Simulation summary

At the r2SCAN-L level, a (100) slab of scandium manganese phosphide (ScMn$_{4}$P$_{2}$) (space group P4$_{2}$/mnm, tetragonal) (13.5 Å film) (remark: doubtful: it includes the strain energy of another functional's geometry) shows a surface energy γ of 2.4 J/m^2.
According to PET-OMat-S (machine-learned potential), the (100) surface of NbPtPd4 (space group Cmmm) (7.8 Å film) has a surface energy γ of 1.9 J/m^2.
According to LDA, D019 MoIr$_{3}$(10$\bar{1}$0) surface (9.5 Å film) (remark: doubtful: it includes the strain energy of another functional's geometry) has a surface energy γ of 3.8 J/m^2.
At the TM level, a (0001) slab of Ir-Rh compound Ir$_{2}$Rh (space group P$\bar{3}$m1, trigonal) (6.6 Å film) (remark: doubtful: it includes the strain energy of another functional's geometry) shows a surface energy γ of 2.9 J/m^2.